wurtzite AlN in P63mc, Li on Al's site next to Ti on Al's site, charge -2, spin 1/2, about Cs symmetry, nucleus: Al with 4 N at 1.85 to 1.90 Å, 3.21 Å from the atom with the most spin, mean of 2 alike; PBEsol on HSE06 geometries (remark: the isotropic part lacks core polarization); ²⁷Al Fermi contact coupling A_iso 11.1 MHz; ²⁷Al anisotropic hyperfine constant b (A∥ = a + 2b) 0.93 MHz